H2AlCl5 [P1] by rev-vdW-DF2 -> lattice constant a 5.120 Å, lattice constant b 6.365 Å, lattice constant c 6.511 Å, density 1.888 g/cm³, mean distance to the nearest neighbour 1.695 Å, mean distance from Al to its 4 nearest neighbours 2.176 Å
SrHfO3 [Cmcm], Re substitutional on Sr (ReSr) (8-fold site), 1-in-8 replacement by r2SCAN (remark: doubtful: the cell's symmetry or starting geometry may have kept it from a lower structure) -> substitution energy 9.40 eV
pyrochlore-type In2Si2O7, As substitutional on O (AsO) (4-fold site), 1-in-28 replacement by LDA -> net spin moment of the cell 1 μB, largest spin moment on one atom 0.184 μB
In2Te, (100)-oriented film, roughly 9 angstroms thick by SOGGA -> density of states within about 0.2 eV of the Fermi level 0.342 states/eV per atom
Sr3Pt4Zn4 [I-42m], neutral interstitial Pt (Pt_{i}), 33-site supercell by PBEsol -> largest shift of a host atom 1.283 Å
CuAuSn(110) slab [F-43m], film 10.7 angstroms in thickness by r2SCAN -> theoretical band gap 0.00 eV
Mg3ZrTa2Zn3Sn3 [P-1] by HSE06 -> energy of formation -0.03 eV per atom
Cr2AgSe4 [I41/amd], Pd substitutional on Ag (PdAg), 1-in-4 replacement by HSE06 -> net spin moment of the cell 21.34 μB, largest spin moment on one atom 3.123 μB